DFT results

| Compound | Symmetry | System | Functional | Remark | Result |
|---|---|---|---|---|---|
| rutile TiO2 supercell (8 formula units) with 4 Si substituting for Ti | - | T = 0 K, constant strain, monodomain, one unstressed quasi-random cell of Cm symmetry, axes as in the ideal rutile cell with a ≤ b | LDA | the same calculation in r2SCAN+rVV10 missed its lab check; the cell is polar, so this may be a frozen ferroelectric's response; undoped rutile TiO2 comes out much too soft | static relative permittivity εr (lowest principal value) 28.0; intermediate principal component of the diagonalized static dielectric tensor 31.2; max. principal static k-value 35.9 |
| In-Ga-Zn oxide (amorphous, 3:1:2 metal atomic ratio) | - | Zn atom (bonded to 5 O; 2.51 Å from the defect) at interstitial H (charge -1; as a hydroxyl; nearest metals Zn at 2.4 Å, Zn at 2.4 Å, Zn at 2.5 Å, In at 2.8 Å and In at 2.9 Å) | HSE06 on r2SCAN geometries | such values missed their lab check; a learned potential made the glass; metals trap two of the electrons, and in HSE06 such forms are almost never as stable as charge +1 | nuclear quadrupole coupling constant C_Q of ⁶⁷Zn 17.3 MHz |
| an isolated pair of neutral Rb and I atoms | - | lowest electronic state found, relative to the separate atoms | scalar-relativistic PBE0 | not checked against measurements | two-body interaction energy at 1.3 Å separation 86.40 eV; two-body interaction energy at 1.4 Å separation 61.18 eV; two-body interaction energy at 1.5 Å separation 43.47 eV; two-body interaction energy at 1.6 Å separation 31.24 eV; two-body interaction energy at 1.8 Å separation 15.94 eV; two-body interaction energy at 2 Å separation 7.107 eV |
| a (001) superlattice of rutile TiO2 and SiO2 | - | 1 and 3 cation planes in turn, stress-free, space group Cmmm, the ideal rutile cell's axes a ≤ b, single domain at 0 K and fixed strain | LDA | the same calculation in r2SCAN+rVV10 missed its lab check; undoped rutile TiO2 comes out much too soft | secant permittivity along the layer normal between ±1 MV/cm 16.2; induced polarization perpendicular to the layers at E = 1 MV/cm 1.35 μC cm⁻²; energy storage density (ESD) for a cross-plane field of 1 MV/cm 0.67 J/cm³ |
| parallel-stacked 3-layer WS2 with an AbA BcB AbA sequence | - | atomic planes listed from the bottom, A/B/C for anions and a/b/c for cations | HSE06-D3(BJ) on r2SCAN+rVV10 geometries | not checked against measurements | electrostatic potential of the top vacuum region relative to the bottom one 0.0 mV; 2D sheet polarization normal to the plane (positive toward the top) 0.000 pC/m |
| Zr in place of Hf at the head-to-tail 90° domain wall on (011) in polar orthorhombic (Pca21) HfO2 | - | a twin that exchanges b and c, by the operation (a,c,b), charge 0, defect at (0, 0, 0) of the non-polar parent's cell, one defect per 74 Å² of wall | PBEsol on r2SCAN+rVV10 geometries | not checked against measurements | defect–domain-wall binding energy (positive = attractive) 0.001 eV; abs(E_domain 1 − E_domain 2) of the defect 0.001 eV |
| amorphous SiO2 with 4.1 OH per nm² | - | reaction Mo(cht)(CO)3 → Mo(cht)(CO)2* + CO (Mo(cht)(CO)3 = tricarbonyl(cycloheptatriene)molybdenum) at a full inhibitor layer of (dimethylamino)trimethylsilane (bound by SiMe3(NMe2) + H* → SiC3H9* + C2H7N; 2.8 per nm²), 1.45 nm² cell, gas at 10 Pa | transition-state theory on r2SCAN+rVV10 | not checked against measurements; a spectator ligand has slipped on or left its metal; from a constrained structure, not a true saddle; one patch of a glass that a learned potential made; the slab has a lower form; with estimated vibrations | log10 of the attempt frequency for reaction from the adsorbed state in s⁻¹ at 250 °C 12.8; log10(k/s⁻¹) from the adsorbed state at 250 °C -16.4 |
| interstitial Sn solute atom in hydrogenated amorphous silicon carbonitride SiCN:H (39% H) | - | most stable site in each amorphous cell, cell-averaged | r2SCAN+rVV10 on r2SCAN geometries | not checked against measurements; the glass is a bond-switching model | transition level (+2/0) above Ev 0.90 eV |
| NH2 on Mo(110) with 12.5 preadsorbed CO per nm² | - | in-plane cell area 1.12 nm² | r2SCAN+rVV10//rev-vdW-DF2 | the same calculation in rev-vdW-DF2 missed its lab check on clean surfaces | E_f (vs. NH3(g), H2(g)) -0.94 eV; shift in adsorption energy vs. the clean surface (positive if weaker) 0.36 eV |
| ZnInGaO4 | #160 | As on the Zn site, ordered host, defect charge +1, defect density 1E20/cm³, carrier scattering of phonons omitted, direction-averaged | r2SCAN + T-matrix and Boltzmann transport | this method missed its lab check on dopants that give free carriers; the defect's scattering is probably a little low; the real, disordered material conducts heat much less well | κ_lat(200 K) 26.9 W/(m·K); κ_lat(400 K) 13.2 W/(m·K); κ_lat(600 K) 8.94 W/(m·K) |
| amorphous Ga-Zn-O with Ga:Zn = 2:1 | - | Ga atom (neighbours O at 1.85, 1.85 and 1.95 Å; nearest metal Ga at 3.12 Å; 1.79 Å from the defect) with the most spin in its sphere at an O vacancy (charge +1; the missing O was bonded to 2 Ga and 1 Zn; nearest metals Ga at 1.8 Å, Zn at 2.4 Å, Ga at 3.0 Å, Ga at 3.1 Å and Ga at 3.2 Å) | LAK on r2SCAN geometries | a learned potential made the glass; this form is never the stable one in HSE06 | s-channel spin population in the atom's projector augmented-wave sphere 0.173 electrons; l = 1 projected spin population in the atom's PAW augmentation sphere 0.128 electrons; d-orbital spin population in the atom's PAW sphere -0.001 electrons |
| reaction SiCl2N(CH3)2* → N(CH3)2* + SiCl2* on Si/Ti-terminated C54-TiSi2(131) (axes a < b < c) | - | - | rev-vdW-DF2 | - | transition-state N–Si bond length for the bond being broken 3.00 angstrom; magnitude of the TS imaginary frequency with the slab atoms held fixed 55 cm^-1; transition-state net Bader charge of the adsorbate -1.21 e; change in forward activation energy on including zero-point energy -0.08 eV |